{"compound": "stannic oxide", "system": "P substituting for O in a sheet, x_P = 12.5%", "method": "DFT (LDA)", "total spin moment ms of the cell [μB]": 1, "maximum site-projected spin moment [μB]": 0.249}
{"compound": "RuNiSi2", "system": "(110) thin film, thickness of about 8 Å, with substitution of the outermost Ru by V", "method": "r2SCAN+rVV10", "mean density of states in a window of roughly ±0.2 eV centred on EF [states/eV per atom]": 0.378, "near-EF spin polarization [%]": -4.79, "maximum site-projected spin moment [μB]": 1.697}